YFe8In4 (I4/mmm) by r2SCAN -> bulk modulus 112 GPa
CuAlTeSe (I212121) by r²SCAN+rVV10 -> bulk modulus 65 GPa
Rb2MnO4 (Pnma) by r²SCAN+U -> bulk modulus 29 GPa
Mg4Te3Se (Pm-3m) by r2SCAN -> bulk modulus 53 GPa